Simulation summary

Task: estimate the LDA on r²SCAN+rVV10 geometries result for a freestanding Hf0.5Zr0.5O2 membrane with (112) faces and 8 cation layers, derived from the tetragonal P42/nmc polymorph (indexed using lattice parameters 3.6, 3.6 and 5.2 Å, alternating planes of hafnium and zirconium, uptake of 5 H2O per 37 Å² cell on each face) (remark: the same calculation in r2SCAN+rVV10 missed its lab check; it may have no barrier to the lower form; only metastable).
Answer: surface energy (mean of both faces, relative to the crystal and free H2O at 0 K) -1.45 J/m2

Task: estimate the one-shot HSE06 on r²SCAN+rVV10 orbitals and geometries result for a free-standing (100) film of 8 cation layers cut from tetragonal (P42/nmc) ZrO2 (indexed on a 3.6 × 3.6 × 5.2 Å cell, 2×1 cell, bare) (remark: not checked against measurements; it may have no barrier to the lower form; only metastable).
Answer: surface energy (mean of both faces) 1.56 J/m2 and energy relative to the bulk monoclinic (P21/c) phase 550.8 meV per cation

Q: What does PBEsol on r²SCAN+rVV10 geometries give for a free-standing (001) film of 6 cation layers cut from tetragonal (P42/nmc) HfO2 (indexed on a 3.6 × 3.6 × 5.2 Å cell, bare) (remark: not checked against measurements; it may have no barrier to the lower form; only metastable)?
A: The surface energy (mean of both faces) is 1.44 J/m2, the energy relative to the bulk monoclinic (P21/c) phase is 516.6 meV per cation and the magnitude of the difference between its faces' vacuum levels is 0.00 eV.

Q: What does PBEsol on r²SCAN+rVV10 geometries give for a free-standing (0001) film of 6 cation layers cut from hexagonal (P-3m1) La2O3 (indexing cell: 3.9 × 3.9 × 6.1 Å, supercell: 2×2, surfaces: bare) (remark: not checked against measurements)?
A: The surface energy (mean of both faces) is 0.79 J/m2, the energy relative to the bulk hexagonal (P-3m1) phase is 220.6 meV per cation and the magnitude of the difference between its faces' vacuum levels is 0.00 eV.